crystal; symmetry; system; method; calculated direct gap E_g,dir [eV]
Nb2S5(100); C2, no. 5; t_film = 7.8 Å; HSE06+D3(BJ); 1.842
ZrTiP2Cl2; Pm; -; HSE06; 2.319
Al2InP3(11-20); P3m1, no. 156; t_film = 8.0 Å; PBE0@PBE; 3.010
half-Heusler AsCdLi(110); F-43m, no. 216; t_film = 6.7 Å; HSE06; 1.192